We ran optB88-vdW//rev-vdW-DF2 on the dissociation step *Ru(C₂H₅)(CO) → *Ru(C₂H₅) + *CO on the (0001) facet of Ru (remark: this method puts whole depositions too far uphill) and found that its reaction energy (each species adsorbed separately) is -0.13 eV.
When the etch step (*NH)(*O)2SiF + H(g) → (*O)2SiHF + *NH• (H• breaking the Si-N back bond, from the Si side; NH in place of one of the site's O neighbours) on hydroxylated α-cristobalite SiO₂(101) surface with a single-silanol density of 4.9 OH/nm² (surface unit cell of 1.63 nm²) is calculated with rev-vdW-DF2//r2SCAN+rVV10 (remark: r2SCAN+rVV10 missed its lab check on barriers; semilocal DFT tends to lower or remove radicals' barriers; the product is barely a minimum; the saddle may be that of another motion), the reverse barrier is 0.05 eV.
We ran r2SCAN with HSE06 band edges on Co on Zn's site in ZnInGaO4 (space group R3m) (remark: less sure for a partly filled d or f shell; the host's gap may be too narrow; this method missed its lab check) and found that its transition level above valence band (+2/+1) is 0.83 eV, its transition level below conduction band (+2/+1) is 2.20 eV, its transition level above valence band (+1/0) is 1.97 eV and its transition level below conduction band (+1/0) is 1.05 eV.
When the band of the bend of SiH bonded to three Si (8 modes per cell) at the reacting site before the step Si-H* + SiCl4 → Si-SiCl3* + HCl on dimerized Si(100) slab (2×1 reconstruction, one terminal H per dimer atom) (1.2 nm² supercell) is calculated with GGA-PBEsol (remark: not checked against measurements), the infrared intensity (per cell, field normal to the surface) is 0.6 km/mol.
When a C atom (bonded to 2 H and 2 C; one of 2 alike) of intact adsorbed BuOH on HfO₂(1̄11) (monoclinic, hydroxylated, 2.3 terminal OH nm⁻² + 2.3 bridging OH nm⁻²) (areal coverage of 0.76 per square nanometer) is calculated with PBEsol ΔSCF on r2SCAN+rVV10 geometries (remark: its lab check passed, but had no case like this), the core-level C 1s binding energy (from the vacuum level of the adsorbate-free surface, calibrated to one measured line) is 290.47 eV.